Simulation summary

Task: estimate the r²SCAN+U result for FeP4O12 in P-1.
Answer: mean Bader charge (Fe) 2.10 e, mean Bader charge (P) 3.88 e and mean Bader charge (O) -1.47 e

Q: What does r2SCAN give for La2Ga2Al in P4/mbm?
A: The interband ε2 (3 eV) is 13 and the interband ε2 (5 eV) is 7.8.